Simulation summary

With LDA, we obtain for Ir3Rh (111) in Pm-3m, No. 221 (17.6 Å thin film) a vacuum work function of 5.74 eV.
With r²SCAN+D3(BJ), we obtain for Br substituting for Se (6-fold site) in Bi3Se4 in R-3m (1 in 16) a density of states N(E) averaged over approximately E_F ± 0.4 eV of 0.402 states/eV per atom.
With r²SCAN, we obtain for Ca2AgBiS4 in P2/m, No. 10 a volume of 22.9 Å3/atom.
Calculations on Cu5GaAl2 in I4/mmm, No. 139 with r²SCAN yield a density of states N(E) averaged over approximately E_F ± 0.2 eV of 0.206 states/eV per atom.
Calculations on CaMnSb2 in P4/nmm, No. 129 with TASK (remark: not the ground state) yield a spin polarisation in the vicinity of the Fermi level of -26.53 % and a maximum local spin moment of 4.416 μB.
Calculations on substitutional Ge on the W site (Ge_W) in omega-tungsten diboride (substitution level 1/16) with r²SCAN yield a substitution energy E_sub of 4.64 eV.
Calculations on the (110) surface of Sc4FeGa in C2/c (12.5 Å film) with r²SCAN yield a surface energy per unit area of 1.12 J/m2.
With HSE03, we obtain for a (11-20)-cut slab of PdNi (thickness ~8 Å, Fe replacing the outermost Pd atoms) a vacuum work function of 3.83 eV.
Calculations on MnPt3Cu (010) in Cmcm, No. 63 (9.2 Å thin film) with HSE06 (remark: not the ground state) yield a density of states N(E) averaged over approximately E_F ± 0.2 eV of 0.350 states/eV per atom, a spin polarisation in the vicinity of the Fermi level of -20.27 % and a maximum local spin moment of 4.305 μB.
Calculations on substitutional Si on the In site (Si_In) in InAl4P5 in Cm, No. 8 (substitution level 1/5) with SevenNet-l3i5+D3(BJ) (machine-learned potential) yield a substitution energy E_sub of -0.13 eV.
With r²SCAN, we obtain for substitutional Ga on the Zn site (Ga_Zn) (next to 4 Te) in Zn5STe4 in Cm, No. 8 (substitution level 1/25) (remark: doubtful) a substitution energy E_sub of 1.42 eV.
With r²SCAN, we obtain for a neutral missing Au atom (v_Au) in Hf4AuGeN2 in P-6m2, No. 187 (pure-element reservoirs, 32-atom supercell) a defect formation enthalpy ΔH_f of 2.44 eV.
With MACE-MPA-0+D3(BJ) (machine-learned potential), we obtain for Al6P5Sb in C2, No. 5 a volume of 21.3 Å3/atom.
With PET-OMat-S (machine-learned potential), we obtain for Hf2Ti3CN4 in I4mm, No. 107 a bulk modulus K of 245 GPa.
Calculations on a free-standing 2D crystal of AgGeSeS2 in C2/m, No. 12 (2L) with HSE06+D3(BJ) yield a density of states N(E) averaged over approximately E_F ± 0.2 eV of 0.521 states/eV per atom.
Calculations on neutral antisite Ir on the Np sublattice (Ir_Np) in NpIr2Si2 in P4/nmm, No. 129 (40-site supercell) with LDA (remark: not the ground state) yield a density of states N(E) averaged over approximately E_F ± 0.4 eV of 1.561 states/eV per atom, a spin polarisation in the vicinity of the Fermi level of 68.10 %, a total magnetization of the cell of 23.84 μB and a maximum local spin moment of 3.377 μB.
With HISS, we obtain for Cs2PoAt6 in Fm-3m, No. 225 a calculated energy band gap of 1.86 eV.
Calculations on a (001)-cut slab of calcium hexafluorotitanate (CaTiF6) (thickness ~8 Å, Cl replacing the outermost F atoms) with HSE06 yield a calculated energy band gap of 4.84 eV.
With vdW-DF-cx, we obtain for neutral antisite P on the vanadium sublattice (P_V) (14-fold site) in V5B2P in I4/mcm, No. 140 (32-site supercell) a density of states N(E) averaged over approximately E_F ± 0.4 eV of 0.465 states/eV per atom.
With PBEsol, we obtain for NiIn2GeO6 in R3, No. 146 a maximum local spin moment of 1.557 μB.
Calculations on CrWCN (11-20) in P3m1, No. 156 (5.6 Å thin film) with r²SCAN yield a vacuum work function of 4.69 eV.
With HSE06, we obtain for Sc6Zn5Sn (010) in Cmmm, No. 65 (14.2 Å thin film) a vacuum work function of 3.82 eV.
With PET-OMat-S (machine-learned potential), we obtain for Te substituting for Se (next to 1 Y) in Ba2YInSe5 in P21 (1 in 20) a substitution energy E_sub of 0.79 eV.
With PBEsol, we obtain for Mg2ZnNiO4 in Cmmm, No. 65 (remark: not the ground state) an arithmetic mean of the Voigt and Reuss shear moduli of 99.76 GPa, an E_VRH of 252.4 GPa, a maximum phonon frequency at Γ (simulation cell) of 526.3 1/cm, a maximum local spin moment of 1.529 μB, a mixing enthalpy with respect to Cmmm Mg3NiO4 and Cmmm Zn3NiO4 of -10.32 meV/atom and a Poisson's ratio (Voigt–Reuss–Hill average) of 0.265.